Simulation summary

## monoclinic TaAlSr₂Te₆ [C2/m]
DFT-PBEsol results
formation energy: -0.67 eV per atom

## β-germanium nitride [P6₃/m], -1.5% strain applied along the [0001] axis
DFT-PBEsol results
mean ε_trans: 0.336 %